Computed values

- the aqueous cleavage of the Si-N bond of SiF3-NHSiH3 (a cluster model of silicon nitride) by H3PO4 with H3O⁺, 3 further explicit waters, etchant at 1 mol/L, its parts already together, associative path: ωB97M-V/C-PCM//B3LYP-D4 (remark: this method missed its lab check; the change with temperature is unreliable; ωB97M-V's Si-N barriers are far below those from measured etch rates) log10 of the Eyring rate per bond in s⁻¹ (80 °C, 1 mol/L of preassociated etchant) 4.0, log10 of the Eyring rate per bond in s⁻¹ (160 °C, 1 mol/L of preassociated etchant) 3.7
- Si–Ge scission by HF₂⁻(aq) in SiGe underneath its native oxide (cluster model: Si(OSiH₃)(GeH₃)₂-GeH₃), 3 further explicit waters, etchant at 1 mol/L, associative path: r²SCAN-D4/SMD//B3LYP-D4 (remark: this method missed its lab check; the change with temperature is unreliable; rough, as its top isn't a saddle; ωB97M-V's barriers for Ge and SiGe are far above those from measured etch rates) log10 of the Eyring rate per bond in s⁻¹ (80 °C, 1 mol/L of etchant) 2.1
- aqueous cleavage of the Ge-O bond of GeH(GeH3)2-OH (a cluster model of germanium) by HF with H3O⁺, 3 further explicit waters, etchant at 1 mol/L, its parts already together, associative path: PBE0-D3(BJ)/SMD//B3LYP-D4 (remark: this method missed its lab check; the change with temperature is unreliable; rough, as its top isn't a saddle) log10 of the Eyring rate per bond in s⁻¹ (80 °C, 1 mol/L of preassociated etchant) 8.9
- aqueous cleavage of the Si-Si bond of Si(OH)-Si at a corner of a ten-atom cage cut from silicon and capped with H, as on a (111) face (a cluster model of silicon) by HF, 3 further explicit waters, etchant at 1 mol/L, associative path: ωB97M-V/C-PCM//B3LYP-D4 (remark: this method missed its lab check; the change with temperature is unreliable; rough, as its top isn't a saddle) log10 of the Eyring rate per bond in s⁻¹ (80 °C, 1 mol/L of etchant) -3.1